Relaxed structures from a DFT study of atomic O adsorbed on Mo(321) precovered with 6.3 I per nm²

They can include metastable forms and reference structures, such as a clean host or a free molecule. Learned potentials proposed many of the starting structures, and made any amorphous part.

A slab (I7Mo66O), relaxed in rev-vdW-DF2 with the first 30 atoms held:
74
Lattice="9.9571 0 0 -1.9914 11.1768 0 0 0 25" pbc="T T F"
Mo 0 0 6
Mo 7.966 1.863 6
Mo 5.974 3.726 6
Mo 3.983 5.588 6
Mo 1.991 7.451 6
Mo 0 9.314 6
Mo 2.987 0.532 6.841
Mo 0.996 2.395 6.841
Mo 8.961 4.258 6.841
Mo 6.97 6.121 6.841
Mo 4.978 7.983 6.841
Mo 2.987 9.846 6.841
Mo 5.974 1.065 7.683
Mo 3.983 2.927 7.683
Mo 1.991 4.79 7.683
Mo 0 6.653 7.683
Mo 7.966 8.516 7.683
Mo 5.974 10.379 7.683
Mo 8.961 1.597 8.525
Mo 6.97 3.46 8.525
Mo 4.978 5.322 8.525
Mo 2.987 7.185 8.525
Mo 0.996 9.048 8.525
Mo -0.996 10.911 8.525
Mo 3.983 0.266 9.366
Mo 1.991 2.129 9.366
Mo 0 3.992 9.366
Mo 7.966 5.854 9.366
Mo 5.974 7.717 9.366
Mo 3.983 9.58 9.366
Mo 6.986 0.801 10.227
Mo 5.006 2.655 10.209
Mo 3.013 4.517 10.207
Mo 1.004 6.39 10.192
Mo -0.982 8.265 10.226
Mo 6.985 10.113 10.218
Mo 6.036 5.031 11.039
Mo 4.032 6.903 11.023
Mo 0.029 1.29 11.075
Mo 8.01 3.158 11.077
Mo 2.033 8.769 11.081
Mo 0.038 10.618 11.085
Mo 2.995 1.828 11.895
Mo 1.009 3.729 11.877
Mo -0.966 5.585 11.896
Mo 7.011 7.438 11.874
Mo 5.003 9.305 11.888
Mo 3.017 11.162 11.906
Mo 4.025 4.209 12.671
Mo 2.018 6.066 12.709
Mo 8 0.483 12.825
Mo 6.003 2.342 12.781
Mo 0.058 7.889 12.77
Mo 7.983 9.77 12.832
Mo 4.974 6.617 13.419
Mo 1.032 1.131 13.476
Mo 9.036 2.956 13.495
Mo 6.944 4.824 13.499
Mo 3.003 8.529 13.467
Mo 0.956 10.36 13.598
Mo 2.042 3.464 14.247
Mo 3.96 1.688 14.319
Mo -0.067 5.366 14.291
Mo 7.806 7.117 14.339
Mo 5.931 8.977 14.323
Mo 3.811 10.787 14.294
O -0.901 10.563 14.425
I 3.2 5.895 15.44
I 5.964 3.28 15.645
I 8.143 0.2 15.733
I 0.127 7.846 15.737
I 0.117 3.476 16.385
I 2.065 11.131 16.546
I 6.425 7.587 16.759

A slab (I7Mo66O), relaxed in rev-vdW-DF2 with the first 30 atoms held:
74
Lattice="9.9571 0 0 -1.9914 11.1768 0 0 0 25" pbc="T T F"
Mo 0 0 6
Mo 7.966 1.863 6
Mo 5.974 3.726 6
Mo 3.983 5.588 6
Mo 1.991 7.451 6
Mo 0 9.314 6
Mo 2.987 0.532 6.841
Mo 0.996 2.395 6.841
Mo 8.961 4.258 6.841
Mo 6.97 6.121 6.841
Mo 4.978 7.983 6.841
Mo 2.987 9.846 6.841
Mo 5.974 1.065 7.683
Mo 3.983 2.927 7.683
Mo 1.991 4.79 7.683
Mo 0 6.653 7.683
Mo 7.966 8.516 7.683
Mo 5.974 10.379 7.683
Mo 8.961 1.597 8.525
Mo 6.97 3.46 8.525
Mo 4.978 5.322 8.525
Mo 2.987 7.185 8.525
Mo 0.996 9.048 8.525
Mo -0.996 10.911 8.525
Mo 3.983 0.266 9.366
Mo 1.991 2.129 9.366
Mo 0 3.992 9.366
Mo 7.966 5.854 9.366
Mo 5.974 7.717 9.366
Mo 3.983 9.58 9.366
Mo 6.986 0.802 10.209
Mo 5.001 2.673 10.211
Mo 3.022 4.531 10.209
Mo 1.003 6.398 10.214
Mo -0.986 8.239 10.213
Mo 6.98 10.116 10.234
Mo 0.036 10.618 11.037
Mo 0.036 1.303 11.059
Mo 8.015 3.163 11.074
Mo 6.032 5.048 11.063
Mo 4.023 6.914 11.05
Mo 2.014 8.77 11.077
Mo 4.991 0.009 11.874
Mo 3.033 1.871 11.873
Mo 1.013 3.709 11.866
Mo -0.959 5.582 11.894
Mo 6.991 7.46 11.9
Mo 4.971 9.314 11.884
Mo 6.025 2.349 12.743
Mo 3.997 4.218 12.725
Mo 2.016 6.053 12.711
Mo 7.952 9.762 12.724
Mo 7.956 0.432 12.812
Mo -0.011 7.933 12.818
Mo 1.02 1.011 13.438
Mo 9.045 3.017 13.503
Mo 6.967 4.832 13.493
Mo 4.968 6.698 13.451
Mo 2.97 8.569 13.501
Mo 0.957 10.499 13.469
Mo 3.96 1.6 14.32
Mo 2.028 3.483 14.287
Mo 0.002 5.224 14.308
Mo 3.917 10.863 14.324
Mo 7.929 7.121 14.42
Mo 5.922 8.999 14.419
I 9.106 0.997 15.471
I 3.14 5.89 15.491
I 0.652 8.785 15.546
I 6.056 3.114 15.578
O 7.11 8.263 15.732
I 2.599 2.137 16.743
I 8.896 5.594 16.806
I 4.377 9.84 16.833

A slab (I7Mo66O), relaxed in rev-vdW-DF2 with the first 30 atoms held:
74
Lattice="9.9571 0 0 -1.9914 11.1768 0 0 0 25" pbc="T T F"
Mo 0 0 6
Mo 7.966 1.863 6
Mo 5.974 3.726 6
Mo 3.983 5.588 6
Mo 1.991 7.451 6
Mo 0 9.314 6
Mo 2.987 0.532 6.841
Mo 0.996 2.395 6.841
Mo 8.961 4.258 6.841
Mo 6.97 6.121 6.841
Mo 4.978 7.983 6.841
Mo 2.987 9.846 6.841
Mo 5.974 1.065 7.683
Mo 3.983 2.927 7.683
Mo 1.991 4.79 7.683
Mo 0 6.653 7.683
Mo 7.966 8.516 7.683
Mo 5.974 10.379 7.683
Mo 8.961 1.597 8.525
Mo 6.97 3.46 8.525
Mo 4.978 5.322 8.525
Mo 2.987 7.185 8.525
Mo 0.996 9.048 8.525
Mo -0.996 10.911 8.525
Mo 3.983 0.266 9.366
Mo 1.991 2.129 9.366
Mo 0 3.992 9.366
Mo 7.966 5.854 9.366
Mo 5.974 7.717 9.366
Mo 3.983 9.58 9.366
Mo 6.985 0.791 10.2
Mo 4.995 2.66 10.229
Mo 3.012 4.518 10.206
Mo 1.017 6.388 10.207
Mo -0.987 8.247 10.213
Mo 7 10.11 10.231
Mo 6.023 5.047 11.03
Mo 2.024 8.763 11.027
Mo 0.038 1.31 11.066
Mo 8.012 3.159 11.066
Mo 4.031 6.899 11.053
Mo 0.039 10.63 11.077
Mo 3 1.876 11.898
Mo 1.003 3.703 11.881
Mo -0.966 5.568 11.902
Mo 7.028 7.444 11.905
Mo 4.976 9.284 11.874
Mo 2.991 11.161 11.901
Mo 7.94 0.461 12.747
Mo 5.99 2.369 12.724
Mo 2.08 6.108 12.657
Mo 0.042 7.943 12.736
Mo 4.027 4.191 12.775
Mo 7.991 9.781 12.784
Mo 1.001 1.093 13.527
Mo 8.971 2.909 13.523
Mo 7.025 4.811 13.467
Mo 5.016 6.559 13.468
Mo 1.023 10.411 13.461
Mo 3.017 8.518 13.551
Mo 1.925 3.609 14.296
Mo 0.105 5.31 14.25
Mo 5.938 8.867 14.334
Mo 3.881 10.95 14.296
Mo 3.979 1.514 14.376
Mo 7.902 7.201 14.386
O 4.056 9.162 15.195
I 8.994 0.169 15.38
I 3.943 5.132 15.649
I 0.604 7.9 15.568
I 8.164 4.12 16.02
I 1.98 1.899 16.488
I 5.599 1.17 16.698
I 6.771 7.806 16.881

A slab (I7Mo66O), relaxed in rev-vdW-DF2 with the first 30 atoms held:
74
Lattice="9.9571 0 0 -1.9914 11.1768 0 0 0 25" pbc="T T F"
Mo 0 0 6
Mo 7.966 1.863 6
Mo 5.974 3.726 6
Mo 3.983 5.588 6
Mo 1.991 7.451 6
Mo 0 9.314 6
Mo 2.987 0.532 6.841
Mo 0.996 2.395 6.841
Mo 8.961 4.258 6.841
Mo 6.97 6.121 6.841
Mo 4.978 7.983 6.841
Mo 2.987 9.846 6.841
Mo 5.974 1.065 7.683
Mo 3.983 2.927 7.683
Mo 1.991 4.79 7.683
Mo 0 6.653 7.683
Mo 7.966 8.516 7.683
Mo 5.974 10.379 7.683
Mo 8.961 1.597 8.525
Mo 6.97 3.46 8.525
Mo 4.978 5.322 8.525
Mo 2.987 7.185 8.525
Mo 0.996 9.048 8.525
Mo -0.996 10.911 8.525
Mo 3.983 0.266 9.366
Mo 1.991 2.129 9.366
Mo 0 3.992 9.366
Mo 7.966 5.854 9.366
Mo 5.974 7.717 9.366
Mo 3.983 9.58 9.366
Mo 6.999 0.799 10.213
Mo 4.994 2.659 10.205
Mo 3 4.531 10.209
Mo 1.02 6.387 10.227
Mo -0.985 8.242 10.226
Mo 6.989 10.095 10.21
Mo 0.063 1.31 11.033
Mo 8.004 3.181 11.044
Mo 6.009 5.027 11.053
Mo 4.025 6.905 11.067
Mo 2.03 8.753 11.054
Mo 0.046 10.616 11.074
Mo 3.025 1.869 11.888
Mo 1.061 3.72 11.876
Mo 8.95 5.572 11.908
Mo 6.969 7.428 11.941
Mo 5.007 9.313 11.872
Mo 3.002 11.148 11.897
Mo 8.007 0.479 12.693
Mo 6.011 2.341 12.738
Mo 4.055 4.23 12.735
Mo 1.993 6.05 12.766
Mo 0 7.888 12.789
Mo 8.009 9.82 12.764
Mo 9.003 2.827 13.426
Mo 1.009 1.116 13.483
Mo 4.951 6.707 13.494
Mo 2.974 8.483 13.475
Mo 1.055 10.434 13.464
Mo 7.039 4.793 13.576
Mo 3.93 1.645 14.293
Mo 1.976 3.425 14.347
Mo -0.05 5.184 14.325
Mo 7.775 7.216 14.347
Mo 4.007 10.866 14.269
Mo 5.919 9.143 14.362
O 8.066 5.457 15.222
I 7.245 2.054 15.469
I 1.187 7.576 15.478
I 4.28 4.67 15.562
I -1.742 10.594 15.56
I 4.228 0.004 16.549
I 0.688 3.77 16.782
I 6.236 7.776 16.791

A slab (I7Mo66), relaxed in rev-vdW-DF2 with the first 30 atoms held:
73
Lattice="9.9571 0 0 -1.9914 11.1768 0 0 0 25" pbc="T T F"
Mo 0 0 6
Mo 7.966 1.863 6
Mo 5.974 3.726 6
Mo 3.983 5.588 6
Mo 1.991 7.451 6
Mo 0 9.314 6
Mo 2.987 0.532 6.841
Mo 0.996 2.395 6.841
Mo 8.961 4.258 6.841
Mo 6.97 6.121 6.841
Mo 4.978 7.983 6.841
Mo 2.987 9.846 6.841
Mo 5.974 1.065 7.683
Mo 3.983 2.927 7.683
Mo 1.991 4.79 7.683
Mo 0 6.653 7.683
Mo 7.966 8.516 7.683
Mo 5.974 10.379 7.683
Mo 8.961 1.597 8.525
Mo 6.97 3.46 8.525
Mo 4.978 5.322 8.525
Mo 2.987 7.185 8.525
Mo 0.996 9.048 8.525
Mo -0.996 10.911 8.525
Mo 3.983 0.266 9.366
Mo 1.991 2.129 9.366
Mo 0 3.992 9.366
Mo 7.966 5.854 9.366
Mo 5.974 7.717 9.366
Mo 3.983 9.58 9.366
Mo 6.973 0.807 10.211
Mo 4.998 2.657 10.217
Mo 3.001 4.531 10.228
Mo 1.008 6.379 10.215
Mo -0.973 8.255 10.216
Mo 7.002 10.112 10.21
Mo 0.042 1.31 11.049
Mo 6.02 5.037 11.042
Mo 8.004 3.184 11.074
Mo 4.021 6.902 11.055
Mo 2.036 8.755 11.075
Mo 0.05 10.629 11.067
Mo 5.002 0.005 11.919
Mo 3.012 1.854 11.87
Mo 1.007 3.703 11.928
Mo -0.97 5.599 11.881
Mo 7.012 7.442 11.891
Mo 4.996 9.307 11.867
Mo 7.984 0.476 12.71
Mo 3.986 4.185 12.71
Mo 7.96 9.779 12.731
Mo 5.983 2.369 12.781
Mo 1.989 6.044 12.799
Mo 0.046 7.939 12.759
Mo 5.003 6.637 13.43
Mo 1.004 1.053 13.481
Mo 8.964 2.991 13.479
Mo 6.92 4.835 13.492
Mo 3.061 8.604 13.491
Mo 0.957 10.425 13.505
Mo 2.017 3.344 14.315
Mo -0.1 5.283 14.332
Mo 7.959 7.136 14.331
Mo 5.973 9.116 14.303
Mo 3.986 10.799 14.31
Mo 3.934 1.655 14.354
I 8.944 0.633 15.478
I 3.092 6.594 15.458
I 5.947 3.378 15.639
I 0.018 8.719 15.585
I 4.647 0.12 16.721
I 0.625 3.985 16.723
I 6.559 7.781 16.736
